Crystal  Space group  Method  Remark  Result
Sm2KSb3Se8  Pnma  r2SCAN+rVV10  4f levels left out  calculated smallest valence-to-conduction band separation at the same k-point 0.65 eV; calculated E_gap with SO coupling 0.60 eV; calculated smallest direct gap including spin–orbit coupling (SOC) 0.60 eV
ErLa2Cs3Te6  C2/m  HSE06  4f levels left out  calculated smallest valence-to-conduction band separation at the same k-point 2.54 eV; calculated E_gap with SO coupling 1.84 eV; calculated smallest direct gap including spin–orbit coupling (SOC) 2.44 eV
InSc2CuS4  Cmcm  HSE06  -  calculated smallest valence-to-conduction band separation at the same k-point 1.07 eV; calculated E_gap with SO coupling 0.75 eV
2H-CuAlO2  P63/mmc  HSE06  -  calculated smallest valence-to-conduction band separation at the same k-point 3.94 eV; calculated E_gap with SO coupling 3.50 eV
Fe3RbP3O8F6  C2/c  HSE06  -  calculated smallest valence-to-conduction band separation at the same k-point 3.83 eV
MnKBr5  P-1  HSE06  -  calculated smallest valence-to-conduction band separation at the same k-point 1.36 eV
Ce2NaN3  Immm  HSE06  -  calculated smallest valence-to-conduction band separation at the same k-point 2.46 eV; calculated E_gap with SO coupling 2.17 eV; calculated smallest direct gap including spin–orbit coupling (SOC) 2.42 eV
C10H13Cl3CoN4  Cc  HSE06  -  calculated smallest valence-to-conduction band separation at the same k-point 3.79 eV
InLiSeS  I212121  HSE06  -  calculated smallest valence-to-conduction band separation at the same k-point 2.91 eV; calculated E_gap with SO coupling 2.84 eV
SrMn(PO4)2  C2/m  GW (G0W0 from r2SCAN)  -  calculated smallest valence-to-conduction band separation at the same k-point 3.88 eV; calculated E_gap with SO coupling 3.82 eV; quasiparticle weight at the valence band maximum 0.73; QP renormalization factor Z_CBM 0.70
InSrLiF6  P312  r2SCAN  -  calculated smallest valence-to-conduction band separation at the same k-point 6.50 eV
monopotassium oxalate  P21/c  HSE06  -  calculated smallest valence-to-conduction band separation at the same k-point 4.74 eV; calculated E_gap with SO coupling 4.67 eV